First-principles data

Formula	Case	Theory	Remark	Result
AlFI2 adsorbed on Al/Co-terminated CoAl(110)	-	rev-vdW-DF2	an adsorbate has partly split; some starts fell apart, so it may be short-lived	zero-point energy change on adsorption (ΔZPE) 0.01 eV; q_Bader(ads) 0.09 e; work function shift on adsorption at 1 adsorbate per 0.91 nm² -0.04 eV; upper end of the adsorbate's harmonic vibrational spectrum 811 cm⁻¹
Hhfac adsorbed on Ir(111)	Hhfac: hexafluoroacetylacetone (enol)	rev-vdW-DF2	-	zero-point energy change on adsorption (ΔZPE) -0.01 eV; q_Bader(ads) -0.72 e; work function shift on adsorption at 1 adsorbate per 1.61 nm² 0.07 eV; upper end of the adsorbate's harmonic vibrational spectrum 3053 cm⁻¹
Ru(EtCp)2 adsorbed on Ru/Si-terminated CsCl-type RuSi(110)	-	rev-vdW-DF2	-	zero-point energy change on adsorption (ΔZPE) -0.01 eV; q_Bader(ads) 0.08 e; work function shift on adsorption at 1 adsorbate per 1.7 nm² -0.85 eV; upper end of the adsorbate's harmonic vibrational spectrum 3148 cm⁻¹
surface-bound AlH2(CH3) on aluminum-terminated RuAl(100)	-	rev-vdW-DF2	-	zero-point energy change on adsorption (ΔZPE) 0.1 eV; q_Bader(ads) -0.40 e; work function shift on adsorption at 1 adsorbate per 1.07 nm² 0.29 eV; upper end of the adsorbate's harmonic vibrational spectrum 3004 cm⁻¹
adsorbed AlH2(CH3CH(CH3)O) on Al3Ti(110) with Al termination	-	rev-vdW-DF2	-	zero-point energy change on adsorption (ΔZPE) 0.04 eV; q_Bader(ads) -1.00 e; work function shift on adsorption at 1 adsorbate per 1.4 nm² -0.23 eV; upper end of the adsorbate's harmonic vibrational spectrum 3019 cm⁻¹
NO adsorbed on Mo(111)	-	rev-vdW-DF2	-	zero-point energy change on adsorption (ΔZPE) 0.04 eV; q_Bader(ads) -1.40 e; work function shift on adsorption at 1 adsorbate per 1.2 nm² 0.19 eV; upper end of the adsorbate's harmonic vibrational spectrum 798 cm⁻¹
CFCOH adsorbed on Cu(111)	-	rev-vdW-DF2	-	zero-point energy change on adsorption (ΔZPE) 0.05 eV; q_Bader(ads) -0.76 e; work function shift on adsorption at 1 adsorbate per 0.9 nm² -0.13 eV; upper end of the adsorbate's harmonic vibrational spectrum 3493 cm⁻¹
Ta((CH3)3CN)(N(CH3)2)3 adsorbed on Si-terminated TaSi2(10-12)	-	rev-vdW-DF2	-	zero-point energy change on adsorption (ΔZPE) 0.15 eV; q_Bader(ads) -0.48 e; work function shift on adsorption at 1 adsorbate per 2.04 nm² -1.17 eV; upper end of the adsorbate's harmonic vibrational spectrum 3103 cm⁻¹